Relaxed structures from a DFT study of interstitial H in amorphous In-Ga-Sn-Zn oxide (In:Ga:Sn:Zn = 2:1:1:2)

They can include metastable forms and reference structures, such as a clean host or a free molecule. Learned potentials proposed many of the starting structures, and made any amorphous part.

A periodic cell (Ga10In20O85Sn10Zn20), relaxed in r2SCAN:
145
Lattice="12.1197 0 0 0 12.1197 0 0 0 12.1197" pbc="T T T"
Ga 8.688 7.302 0.117
In 7.566 11.267 0.142
In 1.249 2.968 0.3
O 6.822 7.1 0.257
O 11.223 3.419 0.414
O 8.875 9.278 0.43
O 4.539 5.343 0.534
O 0.29 0.943 0.594
Zn 5.488 8.396 0.637
Zn 0.381 6.538 0.716
Zn 2.191 0.103 0.785
O 6.908 1.097 0.793
Zn 4.917 1.569 0.844
O 1.926 10.127 0.935
O 4.259 11.74 0.862
Ga 0.102 9.891 1.186
O 2.207 7.02 1.315
Zn 8.242 2.847 1.471
O 11.698 8.145 1.506
O 6.805 4.366 1.622
O 9.649 1.292 1.813
O 9.266 6.683 1.754
O 2.083 3.842 2.045
Ga 4.87 4.284 2.008
Ga 11.045 3.984 2.13
Ga 9.27 9.99 2.117
O 10.942 10.873 2.059
O 7.665 10.87 2.187
Zn 2.497 8.739 2.256
O 4.611 8.871 2.292
O 4.609 2.56 2.487
O 11.882 5.612 2.465
Zn 4.639 10.786 2.483
In 11.534 0.717 2.694
Zn 7.798 5.732 2.694
Zn 8.133 0.532 2.799
O 1.703 0.809 2.759
O 9.301 4.037 2.76
Zn 2.091 5.782 2.881
Sn 10.778 7.244 3.065
O 4.29 5.498 3.246
O 11.808 2.783 3.397
O 6.782 7.205 3.51
Sn 1.725 2.689 3.618
O 9.671 8.982 3.57
O 1.478 9.994 3.612
Sn 4.839 7.531 3.878
Zn 5.064 1.422 3.993
O 2.751 7.553 3.956
O 4.317 11.781 4.041
O 7.1 1.365 4.213
O 9.181 11.776 4.348
O 9.567 6.495 4.541
O 1.886 4.525 4.614
Zn 8.207 8.091 4.604
In 2.022 11.838 4.619
O 11.998 7.672 4.654
O 11.863 0.178 4.775
In 9.654 4.402 4.79
O 7.487 4.686 4.926
In 3.945 4.559 5.123
In 10.618 10.49 5.098
Sn 1.55 8.779 5.216
O 2.293 1.759 5.301
O 4.89 2.781 5.408
Zn 6.834 2.984 5.448
O 4.843 8.912 5.355
O 4.922 6.306 5.622
Zn 4.813 10.808 5.723
Sn 8.027 0.346 5.8
Zn 11.073 1.451 6.042
Ga 6.725 5.994 5.982
O 9.622 2.815 6.087
O 11.301 5.107 6.135
O 2.674 10.447 6.099
O 9.529 9.08 6.247
O 0.053 9.787 6.245
O 7.348 7.639 6.271
In 10.72 7.273 6.368
O 6.85 10.929 6.373
In 1.148 4.534 6.611
O 2.072 7.474 6.664
Zn 4.042 7.809 6.695
O 6.992 1.652 6.891
O 9.693 0.2 7.018
Zn 3.831 2.039 6.988
O 3.214 4.33 7.093
O 4.461 0.104 7.166
O 12.11 2.734 7.387
In 7.869 9.286 7.476
O 6.413 5.086 7.572
In 10.312 4.066 7.77
O 9.541 6.186 7.859
Ga 12.085 10.007 8.079
O 0.701 11.826 8.062
O 11.726 7.942 8.192
In 2.825 11.245 8.181
Zn 7.05 2.907 8.392
O 0.985 5.586 8.407
O 4.059 7.061 8.445
In 6.155 12.042 8.395
Ga 1.475 7.476 8.459
O 2.67 1.487 8.62
O 5.077 3.04 8.581
Sn 4.512 5.04 8.551
O 1.674 9.446 8.733
Sn 0.643 1.505 8.869
O 7.82 10.81 8.915
Sn 9.373 0.021 9.049
O 8.593 3.92 9.02
In 7.766 6.031 8.985
O 10.5 10.4 8.953
O 7.278 8.054 9.092
O 4.771 10.231 9.116
O 7.748 1.241 9.358
Zn 10.781 6.72 9.382
O 10.859 1.309 9.698
In 5.332 8.217 9.709
O 11.025 4.731 9.821
Ga 0.94 4.688 9.987
O 5.803 5.863 10.022
O 3.172 4.637 10.05
In 3.864 2.449 10.223
O 5.275 0.651 10.299
O 1.007 2.858 10.277
O 1.562 7.355 10.368
O 2.626 11.285 10.552
Ga 9.53 4.088 10.733
O 9.89 7.573 10.825
In 10.122 9.629 10.843
In 1.841 9.357 10.928
Zn 7.065 1.866 11.046
Sn 4.524 11.087 11.035
O 8.345 5.454 11.205
O 9.332 11.711 11.186
O 4.012 8.274 11.35
O 5.735 3.222 11.38
O 12.014 9.961 11.465
In 3.021 6.287 11.579
O 6.085 9.993 11.638
O 8.834 2.693 11.667
O 1.144 5.113 11.767
Sn 6.363 5.125 11.815
In 10.505 1.335 11.905
O 3.068 1.875 12.067
